## triclinic Ga2Al3N2P3 (P1), neutral Ga vacancy (next to 3 N and 1 P), 30-site supercell
r2SCAN-L results
remark: doubtful: the moment doesn't fit the electron count, so bands are partly filled on this k-mesh
total magnetic moment per cell: 1.829 Bohr magnetons
largest local spin magnetic moment μ_spin: 0.250 Bohr magnetons

## MnHgC4N4Se4 (P1), S substituting for Se, 1 in 8
LDA results
total magnetic moment per cell: 10 Bohr magnetons
largest local spin magnetic moment μ_spin: 4.590 Bohr magnetons

## tetragonal CsKPdH2 (I4mm), neutral H vacancy (5-fold site), 25-site supercell
PBEsol results
total magnetic moment per cell: 1 Bohr magnetons
largest local spin magnetic moment μ_spin: 0.116 Bohr magnetons

## monoclinic Cd2HgTe3 (C2), vanadium atom occupying a Cd lattice site, 5.56% V-doped
PBEsol results
total magnetic moment per cell: 3 Bohr magnetons
largest local spin magnetic moment μ_spin: 2.527 Bohr magnetons